Crystal	Space group	Theory	Remark	Result
HgCdO2	C2/m	HSE06 hybrid DFT	-	theoretical smallest direct gap 1.96 eV; theoretical energy gap including spin-orbit interaction 1.98 eV
CuErSb2	P4/nmm, no. 129	r2SCAN+rVV10	4f moments left out	magnetization M 0.00 μ_B/atom